r2SCAN+rVV10 predicts that Po2Se (P63mc, #186) has a states at Fermi level with spin-orbit coupling of 0.19 per eV per atom.
DFT-r2SCAN gives Au2LaCa3 (Pmc21, #26) a states at Fermi level with spin-orbit coupling of 0.58 per eV per atom.
DFT-r2SCAN gives InAuPtPd (Pmmm, #47) a states at Fermi level with spin-orbit coupling of 0.17 per eV per atom.
r2SCAN+rVV10 gives CrCuTe4 (C2/m, #12) a states at Fermi level with spin-orbit coupling of 0.25 per eV per atom.